{"compound": "PdPb7Bi2", "space_group": "I-4", "method": "r2SCAN", "E_f [eV/atom]": -0.05}
{"compound": "LaPdSb2", "space_group": "P4/nmm", "method": "r2SCAN", "E_f [eV/atom]": -0.98}